Q: What does DFT-PBEsol give for monoclinic yttria?
A: The smallest separation between any yttrium atom and another atom is 2.173 Å.

Task: estimate the DFT-PBEsol result for Y2Si2O7 (space group P21/m).
Answer: smallest separation between any yttrium atom and another atom 2.197 Å